- transition state for F diffusion into Ni/Si-terminated NiSi(010), axes b < a < c, 1.7 F atoms/nm², between its most stable site up to 2.15 Å deep and that 2.15 to 4.3 Å deep: rev-vdW-DF2 (remark: the saddle leads to a state with a displaced host atom) height of F above the clean surface's top atoms -2.25 Å, distance from F to the nearest Si 1.68 Å, distance from F to the nearest Ni 2.10 Å, Bader charge of F -0.91 e
- atomic F on the Ru/Si-terminated CsCl-type RuSi(110) surface, least strongly bound atom of the F adlayer (9.6 nm⁻², 7 per cell), lowest-energy site, other adatoms remaining on the surface: rev-vdW-DF2 (remark: metastable, as a structure with another adatom moved lies lower) height of F above the clean surface's top atoms 1.75 Å, distance from F to the nearest Si 1.67 Å, distance from F to the nearest other F of the layer 2.40 Å, Bader charge of F -0.79 e
- F absorbed interstitially just under the (10-11) surface of Ru, most stable subsurface site at depths of 2.15 to 4.3 Å, 1.5 F per nm²: rev-vdW-DF2 (remark: metastable, as a structure with a displaced host atom lies lower) height of F above the clean surface's top atoms -3.42 Å, distance from F to the nearest Ru 1.96 Å, Bader charge of F -0.67 e